| crystal | symmetry | case | theory | remark | net moment [μB per atom] |
|---|---|---|---|---|---|
| V2Sn3Se10 | C2/m | sheet, 2 layers | HSE12s | - | 0.17 |
| eta-manganese(II) nitride(1 1 0) | I4/mmm, #139 | film 4.0 angstroms in thickness | DFT (PBEsol) | not the ground state | 1.15 |
| FeGa4Rh5 | P4/mmm, #123 | - | DFT (PBEsol) | - | 0.40 |
| AlCo3Pt2 | - | slab model of the (110) surface, ~8 Å thick ({110} of the parent tetragonal lattice), outermost Al replaced by Cu | SOGGA | - | 0.92 |
| CaNi2O5(1 0 0) | Pmmn, #59 | film 7.2 angstroms in thickness | vdW-DF2 | - | 0.25 |
| monoclinic europium(II) iodide(0 0 1) | - | film 7.7 angstroms in thickness | HSE06 hybrid DFT | - | 2.33 |
| Co2Cu5Pt2 | Imm2, #44 | - | vdW-DF-C09 | - | 0.44 |
| Mg2VI6 | P-31m | sheet, 1 layer | HSE12 | - | 0.33 |
| Pu4SO3F4 | I-42m | - | PBEsol+U | - | 1.67 |
| Ba3RuFe2O9 | P-3m1 | - | HSEsol | - | 0.80 |
| MnS6Ti2 | C2/m, #12 | - | HSE06 hybrid DFT | - | 0.33 |
| Cu3Ni2Pt(11-20) | P-6m2, #187 | film 3.9 angstroms in thickness | r2SCAN meta-GGA | - | 0.32 |
| CeIr2Sn2(1 0 0) | P4/nmm, #129 | film 4.4 angstroms in thickness | HISS | - | 0.22 |
| CaMgO10V4 | Amm2, #38 | - | DFT (PBEsol) | - | 0.25 |
| CoFe3Ni | - | slab model of the (11-20) surface, approx. thickness 7 Å, Mn instead of the outermost Fe | DFT (PBEsol) | - | 2.24 |
| Cl6FeFr2Na(1 1 0) | Fm-3m, #225 | film 7.3 angstroms in thickness | r2SCAN meta-GGA | - | 0.50 |
| CoFeMn2(1 0 0) | I-4m2, #119 | film 5.2 angstroms in thickness | r2SCAN meta-GGA | - | 2.99 |
| SnTiZr | I4/mmm, #139 | - | DFT-LDA | - | 0.00 |
| IrNiO4 | - | slab model of the (001) surface, thickness: approx. 10 Å, indexing: ordered cell | DFT-LDA | - | 0.00 |
| AlCa2CrF10 | P-1, #2 | - | DFT (PBEsol) | - | 0.21 |
| CoPd | - | (0001) film, about 8 Å thick ({111} on the underlying cubic axes), with Ru for the outermost Pd | rMS-RPBEl | - | 1.15 |
| DyNi2Si2(1 0 0) | I4/mmm, #139 | film 3.9 angstroms in thickness | DFT (PBEsol) | - | 0.95 |
| PrTe2Tl | R-3m, #166 | - | r2SCAN+SOC | - | 0.51 |
| Au2EuGe2(1 0 0) | I4/mmm, #139 | film 8.8 angstroms in thickness | HISS | - | 1.41 |
| MnFe3Pt | Fmm2 | - | r2SCAN meta-GGA | doubtful: the cells may differ in a second way, such as a distortion that only some of them made, so their differences needn't come from the stated change | 2.43 |
| CuGeU(11-20) | P-6m2, #187 | film 4.1 angstroms in thickness | LDA+SOC | doubtful: differences from other cells or methods may come from unequal k-meshes, smearings or other settings | 0.56 |
| Co7Ga3(1 1 0) | C2/m, #12 | film 7.6 angstroms in thickness | optB86b-vdW | - | 0.85 |
| LiN2U(0 0 1) | I41/amd, #141 | film 8.3 angstroms in thickness | TASK | - | 0.25 |
| CuF3 | C2/m | - | PBEsol+SOC | - | 0.50 |
| GdScO3 | P21/m | (010) surface, 7.7 Å film | r2SCAN meta-GGA | - | 1.40 |
| CoNi5(11-20) | P-6m2, #187 | film 6.1 angstroms in thickness | HSE06 hybrid DFT | doubtful: the run may have ended in a false, metastable or unconverged electronic or spin state | 1.04 |
| BaIr2O12Ru2Sr | C2, #5 | - | r2SCAN meta-GGA | doubtful | 0.11 |